Simulation summary

Within r2SCAN+rVV10, one HF molecule on unsupported monolayer h-BN containing a four-vacancy cluster (one N site and its three first neighbors) with substitutional O at its 6 edge sites (activated complex for permeation) is found to have a distance of its centre of mass from the sheet's mid-plane of 0.02 Å, a lateral distance of its centre of mass from the defect's centre of 0.04 Å, an acute angle between the line from the molecule's F to its H and the sheet's normal of 89 degrees, a Bader charge of the molecule of -0.03 e, a shortest distance from the molecule's H to the sheet's O of 1.84 Å and a F-H bond length in the molecule of 0.940 Å.
one CO molecule on free-standing single-layer graphene with one O-substituted nanopore (six C atoms of one ring removed, 6 edge C → O) (activated complex for permeation) was studied in r2SCAN+rVV10, where its distance of its centre of mass from the sheet's mid-plane equals 0.23 Å, its lateral distance of its centre of mass from the defect's centre equals 0.00 Å, its acute angle between the line from the molecule's O to its C and the sheet's normal equals 2 degrees, its Bader charge of the molecule equals 0.00 e, its shortest distance from the molecule's O to the sheet's O equals 2.83 Å and its shortest distance from the molecule's C to the sheet's O equals 2.94 Å.